Calculated properties

[r2SCAN on HSE06 geometries] monoclinic hafnia, carbon-for-oxygen substitution adjacent to a titanium-for-hafnium substitution, charge +1, spin 1/2, on the O site with 3 Hf at a mean 2.08 Å, about C1 symmetry, nucleus: O with 2 Hf at 2.01 to 2.02 Å and 1 Ti at 2.23 Å, 2.59 Å from the atom with the most spin (remark: this charge is never the stable one): net spin on the atom (in its Voronoi cell) = 0.042 electrons
[r2SCAN+rVV10] amorphous Si3N4 with 4.3 F and 4.3 NH per nm², etch step H(g) → H (on the site's neighbour N), with the surface's Si-N parted (the first reaction of H• near the Si-N back bond of (*N)2SiF2; once the site has reacted with 1 HF), near the site: one N that starts bonded to Si at 1.72, Si at 1.74 and Si at 1.77 Å, 1.16 nm² cell (remark: one patch of a glass that a learned potential made; one site of one small amorphous model; the surface is metastable, as it has a lower form): theoretical gap of the thin slab with its surface states (before the step) = 4.18 eV, theoretical gap of the thin slab with its surface states (at the transition state) = 1.59 eV
[ωB97M-V/C-PCM//B3LYP-D4] wet-chemical oxidation of silicon by an aqueous NH3/H2O2 mixture as modeled at the Si-Si bond of the SiF3-SiH3 cluster, 3 extra waters included explicitly, relative to the preassociated etchant at 1 M, multistep oxidation path (remark: this method missed its lab check; in ωB97M-V/SMD it lies below a neighboring minimum, so is no barrier from that side): Gibbs energy of the second transition state relative to the separated reactants (H transfer, 25 °C) = 36.3 kJ/mol
[HSE] interstitial O near the SiO2/Si0.5Ge0.5(001) interface, with the Si0.5Ge0.5 strained to Si, 0.9 Å inside Si0.5Ge0.5 from interface 2, neighbours 1 Ge + 1 Si (charge 0) and 2 Si (charge -2) (remark: one site in one model; its rebonding leaves an atom further out short of a bond; its depth differs with its charge): net spin moment (charge state -2) = 0.00 μB, length of the O atom's shortest bond, to Si (charge state -2) = 1.676 Å, intrinsic atomic orbital (IAO) charge of the O atom (charge state -2) = -0.95 e
[PBEsol ΔSCF on r2SCAN geometries] zinc-blende cadmium telluride, sodium-for-cadmium substitution adjacent to a tellurium vacancy, charge -1, atom: Te with 3 Cd at 2.80 Å and 1 Na at 3.04 Å, 3.0 Å from the defect (remark: such values missed their lab check, which had only other elements): core-level Te 3d binding-energy shift (relative to the perfect crystal) = -0.60 eV
[GGA-PBEsol] perovskite-type SrTiO3 in which bismuth replaces 2 of the strontium atoms and scandium replaces 2 of the titanium atoms in 8 formula units, quasi-random site occupation (one cell), zero-stress geometry (remark: not checked against measurements): energy relative to 0.75 perovskite SrTiO3 + 0.25 perovskite BiScO3 = 79.1 meV per formula unit
[ωB97M-V//r2SCAN+rVV10] As-dimer-terminated (2×2)-GaAs(100) with a single H on every dimer, etch step *Ga + *AsH + HCl(g) + H2O(g) → *Ga-Cl + *AsH-H + H2O(g) (HCl splitting its H-Cl bond over Ga and AsH, with H2O as the proton's relay), periodic surface cell, 1.28 nm² in area (remark: not checked against measurements): activation barrier (from the adsorbed state) = 1.01 eV, transition-state energy (relative to the separated reactants) = 0.32 eV, reverse barrier (from the adsorbed products) = 1.41 eV
[optB88-vdW//rev-vdW-DF2] reaction Ru(EtCp)2* → Ru(cyclo[C(CH2CH3)CCHCHCH])(EtCp)* + H* on Ru(10-15) precovered with 5.9 NH per nm², slab area 1.69 × 10⁻¹⁴ cm² per cell (remark: the same calculation in rev-vdW-DF2 missed its lab check on clean surfaces' barriers; the layer rearranges into a higher form than its reference, and a lower one may exist; an adsorbate's ring lies on the surface, and has nearly left its metal; an adsorbed state may be short-lived; the search may have missed a lower arrangement of the layer; the barrier may be too low, as DFT didn't follow the whole path): activation barrier from the adsorbed reactant = 0.31 eV
[r²SCAN] V_As close to the interface of Al2O3 and As-terminated GaAs(001), 3.6 Å into the GaAs from interface 1, the upper As-terminated (001) face of GaAs against Al2O3, at a site bonded to 4 Ga, Fermi level at the VBM of GaAs, against grey As (remark: one site in one model; the defect moves or rebonds away from this site; not checked against measurements): formation energy (charge 0) = 3.14 eV
[harmonic transition-state theory on rev-vdW-DF2] reaction Ir(EtCp)(chd)* → Ir(cyclo[C(CHCH3)CHCHCHCH])(chd)* + H* on Ir(211) precovered with 7.7 O per nm², 1.82 nm² cell, chd: 1,3-cyclohexadiene (remark: this method missed its lab check on clean surfaces' barriers; an adsorbate's ring lies on the surface, and has nearly left its metal; DFT didn't follow the whole path; may be too fast, as any rise to the separated fragments isn't counted): log10 of the forward rate constant in s⁻¹ (200 °C) = 4.6, log10 of the forward rate constant in s⁻¹ (300 °C) = 6.0, log10 of the forward rate constant in s⁻¹ (400 °C) = 7.1
[r²SCAN] cubic cobalt monosilicide in P213, No. 198, free-standing (111) nanofilm (thickness 0.76 nm), 12 atomic layers, inequivalent faces, top face Co-terminated and cut 0.71 Å above the next Si layer, ordered Cl overlayer of 3 atoms/nm² on the top face, T = 300 K, transport along [10-1], projected onto atomic spheres (remark: magnetic here, unlike the bulk, perhaps spuriously; functionals differ widely on its moments): share of the ballistic conductance (layer 12 from the top, Si) = 1.7 %
[rev-vdW-DF2] α-cristobalite SiO2(101) with 4.9 single silanols per nm², band of the bend of OH bonded to Si (mixed with the Si-O stretch of OH bonded to Si; one mode per cell) at the reacting site before the step O-Hf(OMe)3* + H2S → O-Hf(OMe)2(SH)* + MeOH (earlier: Hf(OMe)4 monomer binds at O-H and loses OMe as MeOH), 1.6 nm² cell (remark: not checked against measurements): infrared intensity (per cell, field normal to the surface) = 50 km/mol
[PBEsol ΔSCF on r2SCAN geometries] α-aluminum oxide in R-3c, No. 167, hafnium-for-aluminum substitution adjacent to interstitial hydrogen, charge -2, atom: Al with 3 O at 1.79 to 1.84 Å, 2.1 Å from the defect (remark: such values missed their lab check, which had only other elements): core-level Al 2p binding-energy shift (relative to the perfect crystal) = -2.43 eV
[r²SCAN] trigonal Al3Ni2 in P-3m1, No. 164, vanadium-for-nickel substitution: Bader charge of V = -0.25 e, magnetic moment of V = 2.34 μB, relaxation volume = 10.1 Å³, shortest V-Al distance = 2.49 Å, shortest V-Ni distance = 2.69 Å
[r2SCAN with semicore states] non-crystalline In-Zn oxide of metal composition In:Zn = 1:1, In atom (bonded to 5 O at 2.07 to 2.40 Å), non-defective cell, melt-quench realization 6 (remark: such values missed their lab check, which had only other elements; a learned potential made the glass): quadrupole coupling C_Q of ¹¹⁵In = 362 MHz
[r²SCAN] amorphous In-Ga-Zn oxide (In:Ga:Zn = 2:3:1), Zn atom (bonded to 4 O; 3.57 Å from the defect) at an O vacancy holding two H (charge +2; as one H on metal and a hydroxyl; the missing O was bonded to 1 In and 2 Ga; nearest metals Ga at 1.9 Å, In at 1.9 Å, Ga at 3.1 Å, Ga at 3.2 Å and Ga at 3.6 Å) (remark: such values missed their lab check; a learned potential made the glass; includes a lasting rearrangement of the glass): quadrupole coupling C_Q of ⁶⁷Zn = 20.8 MHz, field-gradient asymmetry η = 0.36
[HSE] rutile germania in P42/mnm, No. 136, chromium-for-germanium substitution, lowest-energy structure taken separately for each charge (remark: not checked against measurements): transition level above valence band (+1/0) = 0.21 eV, pressure coefficient of the transition level's height above the valence band (+1/0) = 2 meV/GPa, pressure coefficient of the transition level's depth below the conduction band (+1/0) = 51 meV/GPa
[HISS] defect complex of N_O and F near the interface of amorphous HfO2 on amorphous In2O3, 2.3 Å from interface 1 on the amorphous In2O3 side (remark: one site in one model; a metastable level in HSE06; includes a wider rearrangement of the stack; its depth differs with its charge; the same calculation in HSE06 missed its lab check): transition level above valence band of amorphous In2O3 (+5/+4) = 1.03 eV
[ωB97M-V/C-PCM//B3LYP-D4] acidic Ta–O hydrolysis (cluster: TaO(OH)2-OTaO(OH)2, model for: Ta2O5, etchant: aq. H3O⁺), 3 additional explicit water molecules, 1 M etchant, hydrolysis (remark: this method missed its lab check; the change with temperature is unreliable; the metal has fewer neighbors than in many solids, so may react far more easily than its film; the metal may hold too few waters; ωB97M-V's barriers on metals are below measured ones; forms with a further bridge, which can be much lower, were left out): log10 of the Eyring rate per bond in s⁻¹ (80 °C, 1 mol/L of etchant) = 1.0, log10 of the Eyring rate per bond in s⁻¹ (160 °C, 1 mol/L of etchant) = 3.2
[HSE06 ΔSCF on r2SCAN+rVV10 geometries] hydroxylated monoclinic ZrO2(-111), with 4.5 bridging OH per nm², C atom (bonded to 2 O and C) of intact adsorbed tBuCOOH, coverage 0.75 per nm² (remark: its lab check passed, but had no case like this; at best metastable, as a reacted form is lower; less sure, as electrons probably drifted into a level that the hole pulls down): core-level C 1s binding energy (from the vacuum level of the adsorbate-free surface, calibrated to one measured line) = 294.12 eV
[a mean-field microkinetic model on r2SCAN+rVV10//rev-vdW-DF2 (worse than guessing on published processes)] thermal atomic layer deposition of HfN from HfI4 followed by NH3 on the mixed Hf/N-terminated HfN(100) surface, doses: 10 Pa for 2 s then 100 Pa for 10 s, with 5 s purges (remark: this model missed its lab check; the model lacks some of a nitride's states, so a lack of growth may be false; saturation is unsure, as dense layers rebuild the surface; no growth of HfN; that may be false, as this functional puts deposition too far uphill): net Hf growth per cycle (100 °C) = 0.00 atoms/nm², net N growth per cycle (100 °C) = 0.00 atoms/nm², net Hf growth per cycle (200 °C) = 0.00 atoms/nm², net N growth per cycle (200 °C) = 0.00 atoms/nm², net Hf growth per cycle (300 °C) = 0.00 atoms/nm², net N growth per cycle (300 °C) = 0.00 atoms/nm²
[r2SCAN+rVV10] amorphous TeO2, reaction Te-O + NH3 → Te-NH2 + H-O of one molecule with one Te-O bond, at one 2.03 Å bond picked as typical, with the attacked Te bonded to 4 O, and the leaving O to 2 Te at an angle of 123° to the bond, in the product (remark: a learned potential made the glass; other bonds change too; the attacked bond doesn't fully break; the search may have missed a lower form): Bader charge of the attacked Te = 2.37 e, Bader charge of the leaving O = -1.20 e, Bader charge of the molecule's N = -1.31 e, Bader charge of the transferred H = 0.61 e
[HSE] near-interface H interstitial in the o-HfO2(100)/a-SiO2 stack, orthorhombic HfO2, 4.0 Å from interface 2, O CN = 1 at q = +1, Hf CN = 3 at q = -1 (remark: one site in one model; a metastable level; the H stays a proton, with its electrons on the stack's own atoms; this method missed its lab check): transition level above valence band of orthorhombic HfO2 (+1/0) = 5.22 eV, transition level below conduction band of orthorhombic HfO2 (+1/0) = 0.81 eV, transition level above valence band of amorphous SiO2 (+1/0) = 5.62 eV, transition level below conduction band of amorphous SiO2 (+1/0) = 1.85 eV, transition level above valence band of orthorhombic HfO2 (0/-1) = 2.76 eV, transition level below conduction band of orthorhombic HfO2 (0/-1) = 3.27 eV
[LDA on PBEsol geometries] cubic molybdenum in Im-3m, No. 229, random distribution of Ag on the Mo sublattice, c = 6.0/100 per lattice site: density of states at the Fermi level = 0.63 states/(eV atom)